Simulation summary

Compound; Symmetry; Case; Theory; Remark; Result
interstitial-mechanism diffusion of N along the Σ3 (112)/[1-10] symmetric tilt grain boundary of RhAl (CsCl type); -; -; RPBE; not checked against measurements; "Em along [1-10] 1.34 eV; Em along [11-1] 1.67 eV; lowest-direction migration energy relative to bulk 1.18 eV; migration barrier in the easiest direction minus the bulk's, plus the segregation energy -0.65 eV"
TiO2; P4_2/mnm, #136; rutile structure, shear on the (110) plane in the [001] direction, remaining stresses relaxed to zero; GGA-PBEsol; "not checked against measurements; in r2SCAN an instability sets in before the peak"; shear strain (engineering) at peak stress 24.5 %
gas-phase abstraction TaH3Cp2 + O → TaH2Cp2 + OH; -; -; PBE0-D3(BJ) on a saddle from the learned potential OrbMol-v2; "not checked against measurements; DFT didn't confirm this saddle; strong spin-orbit coupling is left out"; triplet transition-state electronic energy versus separated reactants -67.3 kJ mol⁻¹
MoN; Pnma; Re on Mo's site; PBEsol on r²SCAN geometries; "not checked against measurements; the perfect host can distort, which makes this less sure"; solution energy of Re relative to bulk Re and bulk Mo 1.37 eV
IrO2; P4_2/mnm, #136; I interstitial defect, lowest-energy site, I coordinated by 3 O and 1 Ir, host Ir pushed off lattice sites; r²SCAN; -; "minimum I-O distance 1.96 Å; minimum I-Ir distance 2.35 Å; off-centre distance of iodine from the closest ideal iridium site (vacated) 1.17 Å"
normal near-interface Zr-O bond in the o-Hf0.5Zr0.5O2(100) on a-SiO2 system; -; 0.6 Å into the orthorhombic Hf0.5Zr0.5O2 from interface 1, total charge 0, reaction: Zr-O + H2O → Zr-OH + H-O; r²SCAN+rVV10; "one path at one site in one model; a route with other bond changes is lower; not checked against measurements"; "forward energy barrier 0.29 eV; reverse barrier 0.65 eV"
a (110) superlattice of perovskite BaTiO3 and BaSnO3; -; 3 and 1 cation planes in turn, stress-free, space group Pmm2; LDA; not checked against measurements; theoretical bandgap 2.31 eV
hydroxylated α-Al2O3(0001), with 15.3 bridging OH per nm²; -; reaction O-H* + NiCp2 → O-Ni(C5H5)* + CpH (first ligand exchange), 1.37 nm² cell; transition-state theory on rev-vdW-DF2//r²SCAN+rVV10; r2SCAN+rVV10 missed its lab check on barriers; "log10 k (s⁻¹) for barrier crossing from the adsorbed state, 100 °C -12.2; log10 k (s⁻¹) for barrier crossing from the adsorbed state, 200 °C -6.8; log10 k (s⁻¹) for barrier crossing from the adsorbed state, 300 °C -3.3; log10 k (s⁻¹) for barrier crossing from the adsorbed state, 400 °C -0.9"
HF-covered tetragonal SrTiO3(001), SrO-terminated, at 9.9 HF per nm², starting from the bare surface; -; reaction HF(g) → HF(surface, split or whole), lateral cell area of 1.21 nm²; r²SCAN+rVV10; "not checked against measurements; a rebuilt layer, which a real surface needn't reach"; "mean differential reaction energy over the range from zero to this coverage -1.79 eV; incremental reaction energy, averaged from 7.4 per nm² up to this coverage -1.49 eV"
beta-Si3N4; P63/m; interstitial Ta, net spin 1 μB at charge 0 and 0 μB at charge -1, in a metastable form at charge -1; r²SCAN; "one charge is never the lowest (negative U); such values missed their lab check"; photoluminescence linewidth at 0 K for recombination of a valence-band hole with the defect in charge state -1 0.50 eV
amorphous gallium-zinc oxide (1:2 Ga:Zn); -; "O atom (bonded to 1 Ga and 3 Zn; 3.94 Å from the defect) at an O vacancy holding one H (charge +1; as H on metal; the missing O was bonded to 1 Ga and 3 Zn; nearest metals Ga at 1.8 Å, Zn at 2.3 Å, Zn at 2.4 Å, Zn at 2.5 Å and Zn at 3.6 Å)"; r²SCAN; "not checked against measurements; a learned potential made the glass; without the cell's charged background, about 0.2 eV higher per unit of positive charge; with the core hole its sign may differ"; "O 1s binding energy shift without final-state effects, relative to the O average in the defect-free film 0.30 eV; O 1s BE shift (initial state only, same atom, defective minus pristine) -0.06 eV"
the reaction SiF4* → SiF3* + F* on Ru/Si-terminated CsCl-type RuSi(110) precovered with 12.3 F per nm²; -; 0.97 nm² cell; rev-vdW-DF2; "this method missed its lab check on clean surfaces' barriers; the surface itself rearranges; the layer rearranges into a lower form than its reference; an adsorbed state may be short-lived; the layer has a lower arrangement that the search missed; counts from the reactant's rearranged layer; may include a further rebuilding of the surface"; reaction barrier measured from the adsorbed reactant 2.10 eV
Zr(CH3)Cp adsorbed on Al-terminated D023-ZrAl3(110); -; -; rev-vdW-DF2; this method missed its lab check; E_form (ref. Zr(s), CH4(g), H2(g)) 3.81 eV
transition state of the gas-phase addition Mo((CH3)3CN)2Cl2 + CH3OH → Mo((CH3)3CNH)((CH3)3CN)(CH3O)Cl2; -; on the singlet potential energy surface; ωB97X-D3(BJ); -; "breaking hydrogen–oxygen bond distance 1.31 Å; MBO of the breaking H–O bond 0.39; bond-forming Mo···O distance 2.19 Å; MBO(Mo···O) for the bond being formed 0.49; bond-forming H···N distance 1.22 Å; MBO(H···N) for the bond being formed 0.47"
reaction SiCH3* + H* → CH4* + Si* on Sc/Si-terminated ScSi(010) (axes c < a < b); -; -; rev-vdW-DF2; not checked against measurements; reaction energy at infinite separation of the adsorbed species -0.34 eV
amorphous indium-gallium oxide (1:5 In:Ga); -; "O atom (bonded to 3 Ga; 3.97 Å from the defect) at interstitial H (charge -1; as a hydroxyl; nearest metals Ga at 2.5 Å, Ga at 2.5 Å, Ga at 2.6 Å, Ga at 2.6 Å and Ga at 3.0 Å)"; r²SCAN; "not checked against measurements; a learned potential made the glass; metals trap two of the electrons, and in HSE06 such forms are almost never as stable as charge +1; without the cell's charged background, about 0.2 eV higher per unit of positive charge; with the core hole its sign may differ"; "O 1s binding energy shift without final-state effects, relative to the O average in the defect-free film 0.38 eV; O 1s BE shift (initial state only, same atom, defective minus pristine) 0.12 eV"